Computed values

## ordered Zr0.25Ti0.75SO (Cm)
PBEsol results
remark: doubtful: the cell and its end members may not have kept one structure
alloy formation enthalpy from the Cm parent compounds ZrTi3O8 and ZrTi3S8: 77.24 meV per atom

## ZrTi3SO7 (Cm)
SevenNet-0+D3(BJ) (machine-learned potential) results
remark: doubtful: the cell and its end members may not have kept one structure
alloy formation enthalpy from the Cm parent compounds ZrTi3O8 and ZrTi3S8: 90.21 meV per atom

## ZrTi3S7O (Cm)
revPBE results
remark: doubtful: it includes the strain energy of another functional's geometry
alloy formation enthalpy from the Cm parent compounds ZrTi3O8 and ZrTi3S8: 24.98 meV per atom